1. PdGaO2 [P63/mmc]: DFT-r2SCAN density ρ 7.66 g/cc, energy above the lowest-energy combination of other phases 22 meV per atom, cohesive energy 4.58 eV per atom, density of states at the Fermi level 0.11 per eV per atom
2. MgHf3B8 [P6/mmm]: DFT-r2SCAN density ρ 9.11 g/cc, energy above the lowest-energy combination of other phases 21 meV per atom, cohesive energy 6.70 eV per atom, density of states at the Fermi level 0.12 per eV per atom
3. TiCu4Si [Cmcm]: DFT-r2SCAN density ρ 7.25 g/cc, energy above the lowest-energy combination of other phases 20 meV per atom, cohesive energy 4.42 eV per atom, density of states at the Fermi level 0.37 per eV per atom
4. ScGe2 [Cmcm]: DFT-r2SCAN density ρ 5.72 g/cc, energy above the lowest-energy combination of other phases 21 meV per atom, cohesive energy 4.50 eV per atom, density of states at the Fermi level 0.37 per eV per atom